crystal, system, theory, remark, result
the gas-phase dissociative ionization e⁻ + Te(NEtMe)2 → Te(NEtMe) + NEtMe⁺ (rearranged) + 2 e⁻, -, B2GP-PLYP-D3(BJ)//ωB97X-D3(BJ), not checked against measurements, "E_th (thermochemical, 0 K) 6.90 eV"
Au_5 cluster on the clean RuAl(110) surface, "lowest total energy among the structures sampled, no cluster-surface reaction", DFT-PBEsol, the same calculation in r2SCAN+rVV10 missed its lab check, "energy gain per atom on clustering of isolated adatoms (positive if clustering is favorable) 0.25 eV; formation energy per atom relative to the bulk metal -0.13 eV; average binding energy per atom of the supported cluster, free-atom reference (positive = bound) 3.86 eV; splitting energy into 3-atom + 2-atom adsorbed clusters 0.54 eV"